Simulation summary

Me-amd ligand loss from AlH(Me-amd)* to give AlH* and Me-amd* on the (0001) surface of cobalt (Me-amd: N,N'-dimethylacetamidinate) was studied in rev-vdW-DF2, where its Al-N distance in the transition state (breaking bond) equals 2.57 Å, its magnitude of the transition state's imaginary frequency (rigid slab) equals 31 cm-1, its net Bader charge on the adsorbate in the transition state equals 0.20 e and its zero-point correction to the forward barrier equals -0.03 eV.
Within rev-vdW-DF2, surface Al–N(CH3)2 bond scission, Al(N(CH3)2)3Br* → Al(N(CH3)2)2Br* + N(CH3)2*, on the Al-terminated (110) surface of D023 ZrAl3 is found to have a Al-N distance in the transition state (breaking bond) of 2.74 Å, a magnitude of the transition state's imaginary frequency (rigid slab) of 74 cm-1, a net Bader charge on the adsorbate in the transition state of -1.64 e and a zero-point correction to the forward barrier of -0.05 eV.
Within rev-vdW-DF2, the reaction Al(dmap)* → Al* + dmap* on Al-terminated Ni2Al3(10-11) (dmap: 1-dimethylamino-2-propoxide) (remark: DFT didn't follow the whole path) is found to have a Al-N distance in the transition state (breaking bond) of 3.06 Å, a magnitude of the transition state's imaginary frequency (rigid slab) of 24 cm-1, a net Bader charge on the adsorbate in the transition state of -0.82 e and a zero-point correction to the forward barrier of -0.06 eV.